We ran PBEsol on a (101)-oriented surface of Fe5PtPd4 (P4/mmm) (10.6 Å thick layer) and found that its DOS within ~0.2 eV of E_F is 0.793 states/eV per atom, its spin polarisation near the Fermi level is -58.90 % and its maximum local spin moment is 3.061 μ_B.
We ran HSE06 on Sr4SiGe3F4 (Pm) and found that its mean interatomic distance between germanium and its 3 nearest neighbouring atoms is 2.548 Å and its mean interatomic distance between silicon and its 3 nearest neighbouring atoms is 2.513 Å.
When a (100)-oriented surface of Ba2CaS3 (Immm) (6.4 Å thick layer) is calculated with r2SCAN, the ionization potential is 3.68 eV.
When a (001)-oriented surface of YGaF6 (Fm-3m) (16.2 Å thick layer) is calculated with HSE06, the mean nearest-neighbor separation is 1.918 Å, the film thickness t from the outermost nuclear positions is 15.98 Å and the minimum atomic pair distance r_min is 1.759 Å.
When InAl3N4 (Cmmm) is calculated with evGW0@r2SCAN, the theoretical widest DOS gap near the Fermi level E_F is 4.531 eV and the theoretical E_LUMO − E_HOMO is 4.531 eV.
When the (11-20) surface of In2CoNiSb2 (R3m) (8.7 Å film) is calculated with r2SCAN, the workfunction is 4.54 eV.
We ran r2SCAN on a (010)-oriented surface of Sn2Te5 (C2/m) (6.4 Å thick layer) and found that its electron affinity is 4.41 eV.
We ran r2SCAN on a (010)-oriented surface of CuMoO4-III (14.5 Å thick layer) (remark: not the ground state) and found that its ionization potential is 6.79 eV.
When Cd2HgSSe2 (Cmc21) is calculated with r2SCAN+D3(BJ)-ATM, the average electron effective mass is 0.07 m₀.
We ran evGW0@r2SCAN on kyanite (Al2SiO5) and found that its theoretical widest DOS gap near the Fermi level E_F is 9.101 eV and its theoretical E_LUMO − E_HOMO is 9.101 eV. In the lab, Al2SiO5 (P-1) shows a band gap of 9.4 eV (kyanite, 300 K, normal-incidence specular reflectance).
When Ti(Ca) in brownmillerite Ca2Al2O5 (substitution level 1/8) is calculated with r2SCAN, the substitution energy E_sub is 2.64 eV.
We ran optPBE-vdW on O(i)^× in MoPd2 (I4/mmm) (supercell size: 27 atoms) and found that its DOS within ~0.4 eV of E_F is 0.784 states/eV per atom.
When CoO8Cl2 (R-3) is calculated with HSE06 (remark: doubtful: differences from other cells or methods may come from unequal k-meshes, smearings or other settings), the hole effective mass (harmonic mean over directions) is 5.070 m₀.
When Zn2TeSe (Pmc21) is calculated with PBEsol, the ρ_calc is 5.581 g/cc, the mean nearest-neighbor separation is 2.493 Å, the lattice parameter a is 4.137 Å, the b-axis length is 7.145 Å, the c-axis lattice parameter is 6.791 Å and the mean interatomic distance between tellurium and its 4 nearest neighbouring atoms is 2.613 Å.
When BaBiSbB2O7 (R3) is calculated with PBEsol, the formation energy per atom is -2.16 eV atom⁻¹.
We ran HSE06+D3 on a two-dimensional crystal of C3NH5Br (P-1) (2 layers thick) and found that its energy of cleavage is 0.25 J m⁻².
When a (110) film of K2CuO2 (about 11 Å thick (on the ordered crystal's own axes)) is calculated with LDA (remark: doubtful: the run may have ended in a false, metastable or unconverged electronic or spin state), the DOS within ~0.2 eV of E_F is 1.578 states/eV per atom and the maximum local spin moment is 0.003 μ_B.
We ran PBEsol on B(i)^× in Zr2PdAu3 (P4mm) (24-atom supercell, elemental reference states) and found that its defect formation energy is 0.52 eV.
When MgPb2S3 (Immm) is calculated with r2SCAN+rVV10, the formation energy per atom is -1.01 eV atom⁻¹.
We ran r2SCAN on C(B) in Pd2B (Pnnm) (substitution level 1/8) and found that its DOS within ~0.4 eV of E_F is 0.256 states/eV per atom.
When a two-dimensional crystal of Re2S3Se (P-1) (layer number N = 1) is calculated with rev-vdW-DF2, the electron affinity is 4.58 eV.
When BeHgZn3Te5 (Imm2) is calculated with r2SCAN, the lattice parameter a is 4.305 Å, the b-axis length is 4.305 Å, the c-axis lattice parameter is 30.89 Å, the ρ_calc is 6.055 g/cc, the mean nearest-neighbor separation is 2.620 Å and the minimum atomic pair distance r_min is 2.522 Å.
We ran LDA on a (100)-oriented surface of TiPtPdAu (I-4m2) (7.9 Å thick layer) (remark: doubtful: it includes the strain energy of another functional's geometry) and found that its surface formation energy is 2.41 J m⁻².
When YBiO3 (R3c) is calculated with HSE06, the V/N is 16.1 Å^3/atom.